First-principles data

amorphous In-Ga-Zn oxide (In:Ga:Zn = 5:1:3), O atom (bonded to 3 In; 3.99 Å from the defect) at an O vacancy holding two H (charge +2; as one H on metal and a hydroxyl; the missing O was bonded to 3 In and 1 Zn; nearest metals In at 2.0 Å, In at 2.5 Å, In at 2.6 Å, Zn at 2.6 Å and In at 3.6 Å)
functional: LAK on r2SCAN geometries
remark: such values missed their lab check; a learned potential made the glass
¹⁷O quadrupole coupling constant (C_Q): 3.43 MHz

O2 adsorbed on chlorinated rutile TiO2(110) with 2.6 terminal and 2.6 bridging Cl per nm², coverage 0.87 per nm², intact
functional: r2SCAN+rVV10
Q_Bader(adsorbate), net: -0.01 e
adsorption-induced vacuum level shift: -0.12 eV
absolute Hirshfeld spin moment of the adsorbate: 1.95 μ_B

β-Si3N4, Rh at the Si position (RhSi), net spin 1 μB at charge -2 and 0 μB at charge -3, in a metastable form at charge -2
functional: HISS
remark: one charge is never the lowest (negative U); the spin is unsure; a lower electronic state was found; such values missed their lab check
vertical emission energy for radiative electron capture at charge state -2: 0.21 eV
vertical optical ionization energy, electron to the conduction band, initial charge state -3: 3.38 eV
E_em^vert (h⁺ capture, initial q = -3): 3.25 eV
vertical absorption energy for exciting a valence band electron to the defect at charge -2: 6.42 eV

transition state of the gas-phase reaction MoOCl4 + Si(OH)(OSiH3)3 → MoO(OSi(OSiH3)3)Cl3 + HCl, singlet path; second reactant: a molecular model of a lone silanol; surface modeled: silica
functional: ωB97X-D3(BJ)
bond-breaking Mo···Cl distance: 2.75 angstrom
breaking-bond Mo-Cl MBO: 0.53
bond-breaking H···O distance: 1.22 angstrom
breaking-bond H-O MBO: 0.37
distance between the Mo and O atoms of the bond being made: 2.02 angstrom
BO_Mayer(Mo–O) of the forming bond: 0.60

Si(100)(2×1) with 0.5 ML OH and 0.5 ML H paired on each dimer, with OH confined to one side of the row, C atom (in C8H25N4Zr; bonded to 3 H and N; one of 8 alike) of reacted Zr(NMe2)4 (turned into C8H25N4Zr (with H from the slab, on O)), coverage 0.85 per nm²
functional: HSE06 ΔSCF on r2SCAN+rVV10 geometries
remark: its lab check passed, but had no case like this; other products may be lower
C 1s XPS binding energy referred to the vacuum level of the surface before adsorption and calibrated to a single measured peak: 290.17 eV

AlN(10-10) surface with one NH2 bonded to each topmost Al atom and one H to each topmost N atom, reaction N-AlEt2* + H → N-AlEt(CH2CH2)* + H2 (hydrogen abstraction by a radical; following N-H* + AlEt3 → N-AlEt2* + C2H6; the grafted Al is bonded to one N and one NH2 of the surface), 0.93 nm² cell
functional: RPBE//r2SCAN+rVV10
remark: not checked against measurements
net energy change from isolated reactants to isolated products: -0.49 eV
ΔE (separated reactants → adsorbed products, before desorption): -0.48 eV
ΔE for desorption of the volatile product: -0.02 eV

surface reaction CHCHCH_ads → C2H2_ads + CH_ads at the N/Ti-terminated (100) surface of TiN
functional: harmonic transition-state theory on rev-vdW-DF2
remark: this method missed its lab check on barriers
log10 k_fwd (s⁻¹) at 200 °C: -6.2
log10 k_fwd (s⁻¹) at 300 °C: -3.1
log10 k_fwd (s⁻¹) at 400 °C: -0.9
base-10 logarithm of the per-site reverse rate constant in s⁻¹ at 300 °C and unit coverages: 9.9

amorphous InGaZnO4 (cooled at 270 K/ps), O atom (bonded to 2 Ga and 1 Zn; 2.93 Å from the defect) at interstitial H (charge +1; as a hydroxyl; nearest metals Ga at 2.5 Å, Zn at 2.5 Å, Ga at 2.7 Å, Ga at 3.4 Å and In at 3.4 Å)
functional: DFT-r2SCAN
remark: not checked against measurements; a learned potential made the glass; without the cell's charged background, about 0.2 eV higher per unit of positive charge; with the core hole its sign may differ
initial-state O 1s core-level binding energy shift relative to the O average in the defect-free film: 0.04 eV
O 1s binding energy shift without final-state effects, relative to the same atom in the absence of the defect: 0.12 eV

reaction Ru(tmm)(CO)3* → Ru(CH2C(CH)CH2)(CO)3* + H* on Ru(0001) precovered with 10.1 H per nm², 1.59 nm² cell, tmm: trimethylenemethane
functional: harmonic transition-state theory on optB88-vdW//rev-vdW-DF2
remark: the same calculation in rev-vdW-DF2 missed its lab check on clean surfaces' barriers; the search may have missed a lower arrangement of the layer; may be too fast, as any rise to the separated fragments isn't counted
log10 of the probability of reaction per impinging gas molecule at 300 °C, provided the layer does not block it: 0.0

polar-face SiO2/4H-SiC interface model 3, C dangling bond (backed by three Si) (charge 0; spin moment 1 μB; 1.0 Å into the 4H-SiC from the interface at the C face (000-1) of 4H-SiC; nearest its centre are C at 0.0 Å, Si at 1.8 Å and Si at 1.8 Å) in a stack
functional: PBEsol on HSE06 geometries
remark: atoms' shifts narrowly missed their lab check; one small model of the interface
initial-state shift in the 1s binding energy of one carbon atom caused by the defect centered 0.0 Å away: 0.39 eV
average initial-state Si 2p BE shift due to the defect for 3 atoms 1.8 Å from its center: -0.06 eV
average initial-state C 1s BE shift due to the defect for 3 atoms 2.9 Å from its center: 0.05 eV
average initial-state C 1s BE shift due to the defect for 2 atoms 3.0 Å from its center: -0.01 eV
average initial-state C 1s BE shift due to the defect for 4 atoms 3.1 Å from its center: 0.00 eV
average initial-state O 1s BE shift due to the defect for 2 atoms 3.2 Å from its center: -0.03 eV

a parallel bilayer of MoSe2 on WSe2 in AbA BcB stacking, sites lettered from the bottom, anions in capitals, strained to a common lattice
functional: rev-vdW-DF2
remark: not checked against measurements
calculated band gap E_g: 1.25 eV

antipolar orthorhombic (Pbca) HfO2 doped with 18.8 cat.% Fe, charge-compensated by oxygen vacancies on 4.69% of the O sites, stress-free, one quasi-random Hf26Fe6O61 cell
functional: r2SCAN+rVV10
volume per cation site: 32.46 Å³
total spin magnetic moment per cell, from a ferromagnetic starting configuration: 30 μ_B

N_O defect in a-In-Ga-O (In/Ga = 3/1)
functional: HSE06 (relaxed in HSE06)
remark: a learned potential made the glass; not checked against measurements, and a related check on crystals missed
site-to-site standard deviation of the oxygen vacancy filling energy (from ½N2, charge +2 → -1, E_F at the conduction band minimum): 0.70 eV

tetragonal SrTiO3 (space group I4/mcm), Cu on Ti's site, charge -2, spin 1/2, about C1 symmetry, nucleus: Ti with 6 O at 1.86 to 2.06 Å, 3.84 Å from the atom with the most spin, mean of 2 alike
functional: r2SCAN on HSE06 geometries
remark: some of the distortion may be the host's own
∫(ρ↑ − ρ↓) dV over the atom's Voronoi cell: 0.015 electrons

substitutional Cl on W sites at the WSi2(110)/TiN(111) interface (tetragonal WSi2, Ti-terminated TiN), one solute atom per 0.71 nm², matched at 4:9 surface cells, rotated by 0.2°, TiN strained by 1.2% and 0.4%
functional: DFT-PBEsol
remark: the same calculation in r2SCAN missed its lab check; an idealized interface, with no sites tried inside the TiN; the conductor would break within itself first
solute-induced change in the work of separation per solute atom in the Rice-Wang model, solute on the TiN side after fracture (negative = embrittling): -4.99 eV

a-Al2O3 slab with 7.2 surface OH per nm², MoCl5 adsorbed on a full inhibitor layer of 1,3-diisopropylimidazol-2-ylidene (bound by IiPr → IiPr*; 0.9 per nm²), 1.11 nm² cell, gas at 10 Pa
functional: transition-state theory on r2SCAN+rVV10
remark: not checked against measurements; one patch of a glass that a learned potential made; the slab has a lower form; with estimated vibrations
log10 of the equilibrium site occupancy (fraction of sites) by the intact molecule at 400 °C, neglecting reactions: -0.6